{"formula": "Mg3Pd2AuGa3", "sg": "P-62m", "xc": "HSE03", "remark": "doubtful", "near-Fermi-level density of states (DOS, window half-width ≈ 0.4 eV) [states/eV per atom]": 0.264}
{"formula": "LuGaO3", "sg": "R-3c", "xc": "r2SCAN+D3(BJ)-ATM", "electron effective mass [mₑ]": 0.40}
{"formula": "PtPd3Bi8", "sg": "R-3", "case": "(0001) surface plane, thickness t = 3.9 Å", "xc": "r2SCAN+SOC", "remark": "doubtful: it includes the strain energy of another functional's geometry", "surface energy [J m-2]": 0.34}
{"formula": "rutile RuO2", "case": "silicon at the oxygen position (Si_O), substitution level 1/16", "xc": "r²SCAN", "near-Fermi-level density of states (DOS, window half-width ≈ 0.4 eV) [states/eV per atom]": 0.626}
{"formula": "In2GaAl4P7", "sg": "Cm", "case": "silicon at the aluminum position (Si_Al) (site 4 of 4), substitution level 1/8", "xc": "PBEsol", "computed largest eigenvalue gap in the neighborhood of the Fermi level [eV]": 1.298, "computed HOMO-LUMO gap [eV]": 0.000}
{"formula": "Mn4Al3Zn", "sg": "Im-3m", "xc": "PBEsol+DMFT", "max. long-lived d moment (PM state) [μB]": 2.227, "largest instantaneous d-shell moment m_inst [μB]": 2.734}
{"formula": "Y4ZnC2Bi", "sg": "P-6m2", "case": "(11-20) surface plane, thickness t = 7.2 Å", "xc": "r²SCAN", "mean nearest-neighbour (NN) spacing [Å]": 2.413, "z_max − z_min of the slab's atomic positions [Å]": 6.442, "minimum atomic pair distance r_min [Å]": 2.251}
{"formula": "Sc5GeS5", "sg": "C2/m", "case": "(100) surface plane, thickness t = 11.0 Å", "xc": "LDA", "remark": "doubtful: it includes the strain energy of another functional's geometry", "surface energy [J m-2]": 1.77}
{"formula": "Sc6Sb3AsSe2", "sg": "C2/m", "case": "(010) surface, 5.9 Å film", "xc": "vdW-DF-cx", "work function [eV]": 3.63}
{"formula": "PbGe5Se6", "sg": "P-62m", "xc": "PET-OMat-S (machine-learned potential)", "G_VRH [GPa]": 17.18, "E_Hill [GPa]": 45.62, "Γ-point frequency of the computational cell's topmost phonon branch [cm⁻¹]": 163.2, "Voigt-Reuss-Hill Poisson ratio ν_VRH": 0.328, "isotropic aggregate VP [km/s]": 3.350, "polycrystalline transverse sound velocity [km/s]": 1.695}
{"formula": "Mg2Cd3SSe4", "sg": "Imm2", "case": "chlorine at the selenium position (Cl_Se) (next to 1 Cd and 3 Mg), substitution level 1/12", "xc": "PBEsol", "remark": "doubtful: it relaxed to a cell whose proportions differ from the given one's by over 8%", "computed largest eigenvalue gap in the neighborhood of the Fermi level [eV]": 1.086, "computed HOMO-LUMO gap [eV]": 0.000}
{"formula": "Cd2SSe", "sg": "Pmmn", "case": "(010) surface plane, thickness t = 11.0 Å", "xc": "r²SCAN", "conduction band minimum below the vacuum level [eV]": 4.79}
{"formula": "Li2BeSn", "sg": "F-43m", "xc": "r²SCAN", "computed electronic band gap [eV]": 0.24}
{"formula": "TiSi2", "sg": "P3212", "case": "silver at the silicon position (Ag_Si), substitution level 1/18", "xc": "r²SCAN", "near-Fermi-level density of states (DOS, window half-width ≈ 0.4 eV) [states/eV per atom]": 0.481}
{"formula": "SnPt3S8", "sg": "P-3m1", "xc": "PET-MAD-S 1.6+D3(BJ) (machine-learned potential)", "bulk modulus [GPa]": 49}
{"formula": "In4Ga2B2As7N", "sg": "Cm", "case": "large pair separation", "xc": "r2SCAN+D3(BJ)", "remark": "doubtful: the reference from which the result counts may be unsound", "binding energy Eb of the defect pair (negative for attraction) [eV]": -0.162}